Within HSE06, Al_In-H complex near the a-HfO₂/a-In₂O₃ interface (3.0 Å into the amorphous In2O3 from interface 1) (remark: one site in one model; a metastable level; the glass itself may hold the carrier; this method missed its lab check) is found to have a Fermi level above the amorphous In₂O₃ VBM at which charge states +2 and +1 have equal formation energy of 0.81 eV.